Computed values

With binary-encounter-Bethe (BEB) theory on Hartree-Fock orbitals with an ωB97M-V threshold, we obtain for gaseous NbO(OH) (name: hydroxooxoniobium) (remark: not checked against measurements; Hartree-Fock's electronic state may differ from DFT's) a maximum of the total ionization cross section σ_ion(E) for electron collisions of 7.84 Å² and an incident electron energy at maximum ionization cross section of 82 eV.
Calculations on gaseous Ta(OEt) (name: ethoxotantalum) with binary-encounter-Bethe (BEB) theory on Hartree-Fock orbitals with an ωB97M-V threshold (remark: not checked against measurements; Hartree-Fock's electronic state may differ from DFT's) yield a maximum of the total ionization cross section σ_ion(E) for electron collisions of 12.6 Å² and an incident electron energy at maximum ionization cross section of 67 eV.
With binary-encounter-Bethe (BEB) theory on Hartree-Fock orbitals with an ωB97M-V threshold, we obtain for gaseous AlCpH (name: (cyclopentadienyl)hydridoaluminium) (remark: not checked against measurements) a maximum of the total ionization cross section σ_ion(E) for electron collisions of 14.6 Å² and an incident electron energy at maximum ionization cross section of 65 eV.
With binary-encounter-Bethe (BEB) theory on Hartree-Fock orbitals with an ωB97M-V threshold, we obtain for gaseous HfCp2F (name: bis(cyclopentadienyl)fluorohafnium) (remark: not checked against measurements; Hartree-Fock's electronic state may differ from DFT's) a maximum of the total ionization cross section σ_ion(E) for electron collisions of 26.3 Å² and an incident electron energy at maximum ionization cross section of 75 eV.
With binary-encounter-Bethe (BEB) theory on Hartree-Fock orbitals with an ωB97M-V threshold, we obtain for gaseous GaMeCl2 (name: dichloro(methyl)gallium) (remark: not checked against measurements) a maximum of the total ionization cross section σ_ion(E) for electron collisions of 11.6 Å² and an incident electron energy at maximum ionization cross section of 74 eV.
Calculations on gaseous TiCp(OMe)2 (name: (cyclopentadienyl)dimethoxotitanium) with binary-encounter-Bethe (BEB) theory on Hartree-Fock orbitals with an ωB97M-V threshold (remark: not checked against measurements; Hartree-Fock's electronic state may differ from DFT's) yield a maximum of the total ionization cross section σ_ion(E) for electron collisions of 23.2 Å² and an incident electron energy at maximum ionization cross section of 78 eV.
With binary-encounter-Bethe (BEB) theory on Hartree-Fock orbitals with an ωB97M-V threshold, we obtain for gaseous ZrCl3(NEt2) (name: trichloro(diethylamido)zirconium) (remark: not checked against measurements; Hartree-Fock's electronic state may differ from DFT's) a maximum of the total ionization cross section σ_ion(E) for electron collisions of 24.7 Å² and an incident electron energy at maximum ionization cross section of 76 eV.
Calculations on gaseous Pd(OH) (name: hydroxopalladium) with binary-encounter-Bethe (BEB) theory on Hartree-Fock orbitals with an ωB97M-V threshold (remark: not checked against measurements; Hartree-Fock's electronic state may differ from DFT's) yield a maximum of the total ionization cross section σ_ion(E) for electron collisions of 7.84 Å² and an incident electron energy at maximum ionization cross section of 86 eV.
With binary-encounter-Bethe (BEB) theory on Hartree-Fock orbitals with an ωB97M-V threshold, we obtain for gaseous AlMe3(PMe3) (name: trimethyl(trimethylphosphine)aluminium) (remark: not checked against measurements) a maximum of the total ionization cross section σ_ion(E) for electron collisions of 24.8 Å² and an incident electron energy at maximum ionization cross section of 68 eV.
Calculations on gaseous SiBr(OMe)2 (name: bromodimethoxosilicon) with binary-encounter-Bethe (BEB) theory on Hartree-Fock orbitals with an ωB97M-V threshold (remark: not checked against measurements) yield a maximum of the total ionization cross section σ_ion(E) for electron collisions of 14.7 Å² and an incident electron energy at maximum ionization cross section of 76 eV.
Calculations on gaseous AlMeBr (name: bromo(methyl)aluminium) with binary-encounter-Bethe (BEB) theory on Hartree-Fock orbitals with an ωB97M-V threshold (remark: not checked against measurements) yield a maximum of the total ionization cross section σ_ion(E) for electron collisions of 10.5 Å² and an incident electron energy at maximum ionization cross section of 60 eV.
With binary-encounter-Bethe (BEB) theory on Hartree-Fock orbitals with an ωB97M-V threshold, we obtain for gaseous BCl3(NHMe2) (name: trichloro(dimethylamine)boron) (remark: not checked against measurements) a maximum of the total ionization cross section σ_ion(E) for electron collisions of 18.6 Å² and an incident electron energy at maximum ionization cross section of 74 eV.
Calculations on gaseous GeH2(OMe2) (name: (dimethyl ether)dihydridogermanium) with binary-encounter-Bethe (BEB) theory on Hartree-Fock orbitals with an ωB97M-V threshold (remark: not checked against measurements) yield a maximum of the total ionization cross section σ_ion(E) for electron collisions of 11.8 Å² and an incident electron energy at maximum ionization cross section of 67 eV.
Calculations on gaseous AlCl(SMe) (name: chloro(methanethiolato)aluminium) with binary-encounter-Bethe (BEB) theory on Hartree-Fock orbitals with an ωB97M-V threshold (remark: not checked against measurements) yield a maximum of the total ionization cross section σ_ion(E) for electron collisions of 12.8 Å² and an incident electron energy at maximum ionization cross section of 62 eV.
With binary-encounter-Bethe (BEB) theory on Hartree-Fock orbitals with an ωB97M-V threshold, we obtain for gaseous InMe2I (name: iododimethylindium) (remark: not checked against measurements) a maximum of the total ionization cross section σ_ion(E) for electron collisions of 15.3 Å² and an incident electron energy at maximum ionization cross section of 65 eV.
With binary-encounter-Bethe (BEB) theory on Hartree-Fock orbitals with an ωB97M-V threshold, we obtain for gaseous H3PO4 (name: phosphoric acid) (remark: not checked against measurements) a maximum of the total ionization cross section σ_ion(E) for electron collisions of 8.72 Å² and an incident electron energy at maximum ionization cross section of 98 eV.
With binary-encounter-Bethe (BEB) theory on Hartree-Fock orbitals with an ωB97M-V threshold, we obtain for gaseous AsF2Cl (name: chlorodifluoroarsine) (remark: not checked against measurements) a maximum of the total ionization cross section σ_ion(E) for electron collisions of 7.51 Å² and an incident electron energy at maximum ionization cross section of 89 eV.
Calculations on gaseous CoCl (name: cobalt monochloride) with binary-encounter-Bethe (BEB) theory on Hartree-Fock orbitals with an ωB97M-V threshold (remark: not checked against measurements; its ionization threshold is unsure; Hartree-Fock's electronic state may differ from DFT's) yield a maximum of the total ionization cross section σ_ion(E) for electron collisions of 6.58 Å² and an incident electron energy at maximum ionization cross section of 68 eV.
With binary-encounter-Bethe (BEB) theory on Hartree-Fock orbitals with an ωB97M-V threshold, we obtain for gaseous NF (name: nitrogen monofluoride) (remark: not checked against measurements) a maximum of the total ionization cross section σ_ion(E) for electron collisions of 2.59 Å² and an incident electron energy at maximum ionization cross section of 112 eV.
Calculations on gaseous Ti(NCO)(OMe)3 (name: (isocyanato)trimethoxotitanium) with binary-encounter-Bethe (BEB) theory on Hartree-Fock orbitals with an ωB97M-V threshold (remark: not checked against measurements; Hartree-Fock's electronic state may differ from DFT's) yield a maximum of the total ionization cross section σ_ion(E) for electron collisions of 19.5 Å² and an incident electron energy at maximum ionization cross section of 90 eV.
With binary-encounter-Bethe (BEB) theory on Hartree-Fock orbitals with an ωB97M-V threshold, we obtain for gaseous LuMe2 (name: dimethyllutetium) (remark: not checked against measurements; Hartree-Fock's electronic state may differ from DFT's) a maximum of the total ionization cross section σ_ion(E) for electron collisions of 10.9 Å² and an incident electron energy at maximum ionization cross section of 66 eV.
With binary-encounter-Bethe (BEB) theory on Hartree-Fock orbitals with an ωB97M-V threshold, we obtain for gaseous CH2FCHF2 (name: 1,1,2-trifluoroethane) (remark: its ionization threshold is unsure) a maximum of the total ionization cross section σ_ion(E) for electron collisions of 6.86 Å².
Calculations on gaseous AlH2Ph (name: dihydrido(phenyl)aluminium) with binary-encounter-Bethe (BEB) theory on Hartree-Fock orbitals with an ωB97M-V threshold (remark: not checked against measurements) yield a maximum of the total ionization cross section σ_ion(E) for electron collisions of 16.3 Å² and an incident electron energy at maximum ionization cross section of 69 eV.
With binary-encounter-Bethe (BEB) theory on Hartree-Fock orbitals with an ωB97M-V threshold, we obtain for gaseous Ta(NH2)3 (name: triamidotantalum) (remark: not checked against measurements; Hartree-Fock's electronic state may differ from DFT's) a maximum of the total ionization cross section σ_ion(E) for electron collisions of 13.9 Å² and an incident electron energy at maximum ionization cross section of 68 eV.
Calculations on gaseous W(C2Me2)(CO)4 (name: (2-butyne)tetracarbonyltungsten) with binary-encounter-Bethe (BEB) theory on Hartree-Fock orbitals with an ωB97M-V threshold (remark: not checked against measurements; Hartree-Fock's electronic state may differ from DFT's) yield a maximum of the total ionization cross section σ_ion(E) for electron collisions of 24.4 Å² and an incident electron energy at maximum ionization cross section of 82 eV.
With binary-encounter-Bethe (BEB) theory on Hartree-Fock orbitals with an ωB97M-V threshold, we obtain for gaseous NiOI (name: iodooxonickel) (remark: not checked against measurements; its ionization threshold is unsure; Hartree-Fock's electronic state may differ from DFT's) a maximum of the total ionization cross section σ_ion(E) for electron collisions of 9.10 Å² and an incident electron energy at maximum ionization cross section of 66 eV.
Calculations on gaseous MoCl2(NCMe)2 (name: bis(acetonitrile)dichloromolybdenum) with binary-encounter-Bethe (BEB) theory on Hartree-Fock orbitals with an ωB97M-V threshold (remark: not checked against measurements; Hartree-Fock's electronic state may differ from DFT's) yield a maximum of the total ionization cross section σ_ion(E) for electron collisions of 25.0 Å² and an incident electron energy at maximum ionization cross section of 71 eV.
Calculations on gaseous As(SH)2 (name: bis(sulfanyl)arsenic) with binary-encounter-Bethe (BEB) theory on Hartree-Fock orbitals with an ωB97M-V threshold (remark: not checked against measurements) yield a maximum of the total ionization cross section σ_ion(E) for electron collisions of 12.0 Å² and an incident electron energy at maximum ionization cross section of 59 eV.
With binary-encounter-Bethe (BEB) theory on Hartree-Fock orbitals with an ωB97M-V threshold, we obtain for gaseous GaCpMe2 (name: (cyclopentadienyl)dimethylgallium) (remark: not checked against measurements) a maximum of the total ionization cross section σ_ion(E) for electron collisions of 20.0 Å² and an incident electron energy at maximum ionization cross section of 72 eV.
With binary-encounter-Bethe (BEB) theory on Hartree-Fock orbitals with an ωB97M-V threshold, we obtain for gaseous ZnMe2 (name: dimethylzinc) (remark: not checked against measurements) a maximum of the total ionization cross section σ_ion(E) for electron collisions of 9.07 Å² and an incident electron energy at maximum ionization cross section of 76 eV.
Calculations on gaseous HfF3 (name: hafnium trifluoride) with binary-encounter-Bethe (BEB) theory on Hartree-Fock orbitals with an ωB97M-V threshold (remark: not checked against measurements; Hartree-Fock's electronic state may differ from DFT's) yield a maximum of the total ionization cross section σ_ion(E) for electron collisions of 6.42 Å² and an incident electron energy at maximum ionization cross section of 108 eV.
Calculations on gaseous TMCTS (name: 2,4,6,8-tetramethylcyclotetrasiloxane) with binary-encounter-Bethe (BEB) theory on Hartree-Fock orbitals with an ωB97M-V threshold yield a maximum of the total ionization cross section σ_ion(E) for electron collisions of 27.4 Å².